DFT results

Crystal & Symmetry & Theory & Result \\
\hline
Cs$_{2}$NpS$_{2}$Cl$_{2}$ & I4/mmm & r2SCAN+rVV10 & electron mass (in the ab plane) 1.9 m_e \\
RbH2SBr & Pmma & r2SCAN+rVV10 & electron mass (along a) 0.44 m_e; electron mass (along c) 0.44 m_e; electron mass (along b) 0.53 m_e \\
Ba$_{4}$SeCl$_{6}$ & Imm2 & r2SCAN+rVV10 & electron mass (along a) 0.81 m_e; electron mass (along c) 1.0 m_e; electron mass (along b) 1.2 m_e \\
ScAlWO$_{6}$ & P-31c & r2SCAN & electron mass (in the ab plane) 1.1 m_e; electron mass (along c) 2.4 m_e \\
Rb$_{2}$F$_{3}$ & Cmc2$_{1}$ & r2SCAN & electron mass (along b) 4.1 m_e; electron mass (along c) 16 m_e \\
TlCdClF$_{2}$ & P4mm & r2SCAN+rVV10 & electron mass (in the ab plane) 0.59 m_e; electron mass (along c) 0.55 m_e \\
Fr$_{2}$SeI$_{4}$ & I4/mmm & r2SCAN+rVV10 & electron mass (in the ab plane) 0.39 m_e \\
dilead silicate & P-1 & r2SCAN & electron mass (at 8° from [1−10]) 0.52 m_e; electron mass (at 17° from [111]) 0.61 m_e; electron mass (at 19° from the normal to the ab plane) 1.7 m_e \\